First-principles data

Mg3Zn2Se5 (I-4m2); r²SCAN (remark: without LO-TO splitting); highest Γ-point phonon frequency 345 1/cm
PtCdAgZn (P4mm), on the lattice of PtAuAgZn; HSE (remark: doubtful); average Fermi velocity 10.57 10⁵ m/s
calcium nickel boride CaNi$_{3}$B (P4mm, #99), at the lattice parameters of CaPt$_{3}$B; HSE (remark: doubtful: a control may not isolate what it is meant to, or may not be quite as described); lowest zone-center optical phonon frequency (negative if imaginary) 114.7 1/cm
Ti-Ag-Pd-Ga compound Ti$_{2}$AgPdGa$_{2}$ (P$\bar{6}$m2, #187); GGA-PBEsol; lowest zone-center optical phonon frequency (negative if imaginary) 83.07 1/cm; basal-plane resistivity due to electron-phonon scattering at 300 K 83.67 μΩ cm; phonon contribution to the c-axis resistivity at 300 K 15.31 μΩ cm; EPC constant λ 0.533; mean free path of electrons at 300 K 3.045 nm